Computed values

Q: What does DFT-r2SCAN give for Ag2Re4O13 in I4/mmm?
A: The enthalpy of formation is -1.43 eV per atom.